According to DFT-PBEsol, the Co$_{2}$Pt$_{2}$Ni$_{3}$(11-20) surface (No. 160) (5.2 Å slab) (remark: doubtful: the cell isn't fully relaxed) has a magnetic moment of 0.9 μ_B/atom.
According to DFT-PBEsol, Cs$_{2}$MnSnTe$_{4}$ (No. 70) has a magnetic moment of 0.6 μ_B/atom.
At the DFT (LDA) level, K$_{2}$AgNiBr$_{6}$ (No. 148) shows a magnetic moment of 0.0 μ_B/atom.
At the DFT-PBEsol level, the RuCo$_{2}$CuAl$_{4}$(100) surface (No. 139) (3.9 Å slab) shows a magnetic moment of 0.1 μ_B/atom.